{"compound": "C16H14Cu2I2S2", "space_group": "P-1, no. 2", "method": "HSE", "calculated Eg [eV]": 3.69}
{"compound": "RbCmTe4", "space_group": "P4/nbm", "method": "r²SCAN+rVV10", "formation energy per atom [eV/atom]": -1.07}
{"compound": "Sr2Pd3CuAs4", "space_group": "P-4m2", "method": "r²SCAN", "calculated Eg [eV]": 0.00}
{"compound": "Ac2GeF8", "space_group": "C2, no. 5", "method": "r²SCAN shifted to the HSE06 gap", "long-wavelength refractive index": 1.64, "electronic dielectric constant": 2.70, "589 nm refractive index": 1.66, "long-wavelength Δn": 0.023, "Δn(589 nm)": 0.021, "constringence": 57}
{"compound": "PdCu9Au2", "space_group": "P4/mmm", "method": "r²SCAN", "dNN(Cu–Cu) [Å]": 2.59, "first-neighbor distance r(Pd–Cu) [Å]": 2.59, "first-neighbor distance r(Cu–Au) [Å]": 2.63}
{"compound": "KAu3Te2", "space_group": "P-3m1", "method": "r²SCAN+rVV10", "first-neighbor distance r(Au–Te) [Å]": 2.64, "first-neighbor distance r(K–Te) [Å]": 3.60}
{"compound": "W2Rb2O7", "space_group": "P21/c, no. 14", "method": "r²SCAN", "elastic stiffness C46 [GPa]": -0.8}
{"compound": "Ti2CrIr2AuAl2", "space_group": "P-4m2", "method": "r²SCAN", "unscreened plasma frequency [eV]": 3.01, "rms Fermi velocity ⟨v_F²⟩^(1/2) [×10⁵ m/s]": 3.30, "ρ0 × λ [×10⁻¹⁶ Ω m²]": 21.1, "plasma frequency along the direction where it is lowest [eV]": 2.95, "ħω_p (max) [eV]": 3.12, "ρ × λ (best axis) [×10⁻¹⁶ Ω m²]": 18.5}
{"compound": "PtMn2Br8", "space_group": "C2/m, no. 12", "method": "r²SCAN+U+rVV10 shifted to the HSE06 gap", "long-wavelength refractive index": 2.34, "electronic dielectric constant": 5.47, "589 nm refractive index": 2.83, "long-wavelength Δn": 0.298, "Δn(589 nm)": 0.616, "optical absorption edge at 1 μm⁻¹ (direct transitions only) [eV]": 2.37}
{"compound": "2H-NbTe2", "space_group": "P63/mmc, no. 194", "method": "r²SCAN+rVV10", "largest local spin moment inside an integration sphere [Bohr magnetons]": 0.59}
{"compound": "Mn(OH)F", "space_group": "R3m", "method": "r²SCAN+U+rVV10 shifted to the HSE06 gap", "index of refraction at 589 nm for light polarized perpendicular to the c-axis": 1.59, "refractive index along the c axis at 589 nm": 1.56}
{"compound": "Mg2Ga2SeS4", "space_group": "P-3m1", "method": "r²SCAN+rVV10", "energy above hull (E_hull) [meV per atom]": 42, "energy of cohesion [eV/atom]": 3.91, "density [g/cm^3]": 3.54}
{"compound": "Sn2RhSc", "space_group": "Cmcm, no. 63", "method": "r²SCAN", "Sn 5p orbital occupancy per atom": 2.8, "occupied Sn 5p band centre relative to EF [eV]": -3.69}
{"compound": "Cs2ThSe3", "space_group": "C2/m", "method": "r²SCAN+rVV10", "volume [Å3/atom]": 37.4}
{"compound": "MnTiB2O6", "space_group": "R-3, no. 148", "method": "r²SCAN+U", "electric field gradient Vzz at O [×10²¹ V/m²]": -5.95, "quadrupole asymmetry parameter for oxygen": 0.76, "size of the O NMR quadrupolar coupling CQ [MHz]": 3.68, "highest zero-field quadrupole resonance frequency of the O nuclei [MHz]": 1.01}
{"compound": "SnSb", "space_group": "Cmcm, no. 63", "method": "r²SCAN+rVV10", "Sn 5s orbital occupancy per atom": 1.5, "occupied Sn 5s band centre relative to EF [eV]": -7.01, "Sn 5p orbital occupancy per atom": 2.4, "occupied Sn 5p band centre relative to EF [eV]": -3.14, "Sb 5s orbital occupancy per atom": 1.7, "occupied Sb 5s band centre relative to EF [eV]": -9.20}